First-principles data

- monoclinic HfO₂(010) in P2₁/c, no. 14, 7.7 Å slab: GGA-PBEsol average nearest-neighbour interatomic distance 2.001 angstrom, extent of the slab's atomic coordinates along the surface normal 6.721 angstrom, minimum interatomic distance 1.906 angstrom
- hexagonal tungsten molybdenum nitride (W₂MoN₃) in P6̄2m, no. 189, (101̄0) surface plane, 8.6 Å slab: GGA-PBE average nearest-neighbour interatomic distance 2.128 angstrom, extent of the slab's atomic coordinates along the surface normal 7.085 angstrom, minimum interatomic distance 2.079 angstrom
- tetragonal sodium gallium selenide (NaGaSe₂) in I4/mcm, no. 140, (101) surface plane, 9.9 Å slab: GGA-PBE average nearest-neighbour interatomic distance 2.542 angstrom, extent of the slab's atomic coordinates along the surface normal 8.889 angstrom, minimum interatomic distance 2.281 angstrom
- CaF2-type NiSi₂(111), 15.6 Å slab: GGA-PBEsol average nearest-neighbour interatomic distance 2.317 angstrom, extent of the slab's atomic coordinates along the surface normal 13.80 angstrom, minimum interatomic distance 2.295 angstrom
- alpha-cristobalite GeO2 in P41212, (001) surface, 9.0 Å film: GGA-PBEsol average nearest-neighbour interatomic distance 1.722 angstrom, extent of the slab's atomic coordinates along the surface normal 8.412 angstrom, minimum interatomic distance 1.629 angstrom
- orthorhombic hafnium nickel silicide (HfNiSi₂) in Pmn2₁, no. 31, (100) surface plane, 7.7 Å slab: GGA-PBE average nearest-neighbour interatomic distance 2.432 angstrom, extent of the slab's atomic coordinates along the surface normal 6.080 angstrom, minimum interatomic distance 2.307 angstrom
- orthorhombic MoW₅ intermetallic in Cmmm, no. 65, (010) surface plane, 6.7 Å slab: GGA-PBE average nearest-neighbour interatomic distance 2.695 angstrom, extent of the slab's atomic coordinates along the surface normal 4.375 angstrom, minimum interatomic distance 2.686 angstrom
- L11 PtCo in R-3m, (11-20) surface, 5.4 Å film: GGA-PBE average nearest-neighbour interatomic distance 2.505 angstrom, extent of the slab's atomic coordinates along the surface normal 4.006 angstrom, minimum interatomic distance 2.457 angstrom
- monoclinic MoGeSi(110) in C2/m, no. 12, 6.0 Å slab: GGA-PBEsol average nearest-neighbour interatomic distance 2.539 angstrom, extent of the slab's atomic coordinates along the surface normal 4.895 angstrom, minimum interatomic distance 2.500 angstrom
- ZrN in P63/mmc, (10-10) surface, 11.1 Å film: GGA-PBE average nearest-neighbour interatomic distance 2.254 angstrom, extent of the slab's atomic coordinates along the surface normal 9.691 angstrom, minimum interatomic distance 2.208 angstrom
- tetragonal TaNiAl₂ intermetallic in I4̄m2, no. 119, (100) surface plane, 5.6 Å slab: LDA average nearest-neighbour interatomic distance 2.566 angstrom, extent of the slab's atomic coordinates along the surface normal 3.984 angstrom, minimum interatomic distance 2.496 angstrom
- wurtzite CdO(101̄0) in P6₃mc, no. 186, 12.4 Å slab: LDA average nearest-neighbour interatomic distance 2.111 angstrom, extent of the slab's atomic coordinates along the surface normal 10.38 angstrom, minimum interatomic distance 2.057 angstrom
- cubic PdAl₂ intermetallic in Fm3̄m, no. 225, (311) surface plane, 7.1 Å slab: r²SCAN average nearest-neighbour interatomic distance 2.485 angstrom, extent of the slab's atomic coordinates along the surface normal 5.922 angstrom, minimum interatomic distance 2.466 angstrom
- chalcopyrite AlCuS₂(110) in I4̄2d, no. 122, 9.4 Å slab: GGA-PBE average nearest-neighbour interatomic distance 2.251 angstrom, extent of the slab's atomic coordinates along the surface normal 8.333 angstrom, minimum interatomic distance 2.175 angstrom
- cobalt nickel silicide (CoNiSi₂), slab model of the (110) surface, t_film ≈ 9 Å, surface ∥ parent {110}_tet, Au replacing the outermost Co: GGA-PBE average nearest-neighbour interatomic distance 2.325 angstrom, thickness d from the bottommost to the topmost atom 8.006 angstrom, minimum distance d_min from a substitution site to any atom in the rest of the slab 2.394 angstrom
- orthorhombic Fe₂CoNi intermetallic in Pmmm, no. 47, (110) surface plane, 6.1 Å slab: GGA-PBEsol average nearest-neighbour interatomic distance 2.446 angstrom, extent of the slab's atomic coordinates along the surface normal 4.017 angstrom, minimum interatomic distance 2.444 angstrom
- tetragonal CoNiAl₂ intermetallic in P4/mmm, no. 123, (110) surface plane, 6.1 Å slab: GGA-PBE average nearest-neighbour interatomic distance 2.451 angstrom, extent of the slab's atomic coordinates along the surface normal 4.263 angstrom, minimum interatomic distance 2.405 angstrom
- rock-salt ScBi in Fm-3m, (001) surface, 15.0 Å film: GGA-PBEsol average nearest-neighbour interatomic distance 2.928 angstrom, extent of the slab's atomic coordinates along the surface normal 12.19 angstrom, minimum interatomic distance 2.867 angstrom
- double perovskite TaLa₂LiO₆(010), 11.5 Å slab: GGA-PBEsol average nearest-neighbour interatomic distance 2.034 angstrom, extent of the slab's atomic coordinates along the surface normal 10.64 angstrom, minimum interatomic distance 1.857 angstrom
- rhombohedral indium gallium aluminum antimonide (InGaAl₂Sb₄) in R3m, no. 160, (112̄0) surface plane, 11.0 Å slab: GGA-PBEsol average nearest-neighbour interatomic distance 2.672 angstrom, extent of the slab's atomic coordinates along the surface normal 9.829 angstrom, minimum interatomic distance 2.621 angstrom
- rhombohedral sodium tantalum oxide (NaTaO₃) in R3c, no. 161, (112̄0) surface plane, 11.0 Å slab: GGA-PBEsol average nearest-neighbour interatomic distance 1.981 angstrom, extent of the slab's atomic coordinates along the surface normal 10.27 angstrom, minimum interatomic distance 1.804 angstrom
- CdZnBr4 in C2/m, sheet, 1 layer: PBE+D3(BJ) average nearest-neighbour interatomic distance 2.672 angstrom, thickness d from the bottommost to the topmost atom 3.136 angstrom, unit-cell parameter a 3.859 angstrom, lattice parameter b 6.744 angstrom
- tetragonal NaPb intermetallic in P4/mmm, no. 123, (110) surface plane, 7.1 Å slab: GGA-PBEsol average nearest-neighbour interatomic distance 3.290 angstrom, extent of the slab's atomic coordinates along the surface normal 5.376 angstrom, minimum interatomic distance 3.210 angstrom
- strontium calcium titanium oxide (SrCaTi₂O₆), slab model of the (100) surface, t ≈ 8 Å, outermost O atoms replaced with Se: GGA-PBE average nearest-neighbour interatomic distance 2.096 angstrom, thickness d from the bottommost to the topmost atom 9.153 angstrom, minimum distance d_min from a substitution site to any atom in the rest of the slab 2.410 angstrom
- cobalt silicide (CoSi), slab model of the (001) surface, t ≈ 9 Å, outermost Co atoms replaced with Ru: GGA-PBE average nearest-neighbour interatomic distance 2.322 angstrom, thickness d from the bottommost to the topmost atom 7.719 angstrom, minimum distance d_min from a substitution site to any atom in the rest of the slab 2.374 angstrom
- hexagonal strontium platinum arsenide (SrPtAs) in P6₃/mmc, no. 194, (112̄0) surface plane, 4.3 Å slab: GGA-PBE average nearest-neighbour interatomic distance 2.632 angstrom, extent of the slab's atomic coordinates along the surface normal 3.057 angstrom, minimum interatomic distance 2.408 angstrom
- monoclinic Ga₂TeSe in Cm, no. 8, isolated sheet, 4-layer: PBE+D3(BJ) average nearest-neighbour interatomic distance 2.526 angstrom, thickness d from the bottommost to the topmost atom 19.76 angstrom, mean interlayer distance 5.470 angstrom
- MgLa2TiO6 in P21/c, (010) surface, 11.1 Å film: GGA-PBEsol average nearest-neighbour interatomic distance 2.027 angstrom, extent of the slab's atomic coordinates along the surface normal 10.26 angstrom, minimum interatomic distance 1.830 angstrom
- AlAs, (001) film, about 8 Å thick, with Ga for the outermost Al: GGA-PBEsol average nearest-neighbour interatomic distance 2.612 angstrom, thickness d from the bottommost to the topmost atom 5.348 angstrom, minimum distance d_min from a substitution site to any atom in the rest of the slab 2.594 angstrom
- hexagonal SiC(112̄0) in P6̄m2, no. 187, 10.8 Å slab: GGA-PBE average nearest-neighbour interatomic distance 1.715 angstrom, extent of the slab's atomic coordinates along the surface normal 9.572 angstrom, minimum interatomic distance 1.365 angstrom
- trigonal CrGeTe₂(101̄0) in P3̄m1, no. 164, 7.2 Å slab: GGA-PBE average nearest-neighbour interatomic distance 2.800 angstrom, extent of the slab's atomic coordinates along the surface normal 6.082 angstrom, minimum interatomic distance 2.761 angstrom
- rhombohedral BAlP₂(112̄0) in R3m, no. 160, 8.8 Å slab: GGA-PBEsol average nearest-neighbour interatomic distance 2.044 angstrom, extent of the slab's atomic coordinates along the surface normal 7.905 angstrom, minimum interatomic distance 1.933 angstrom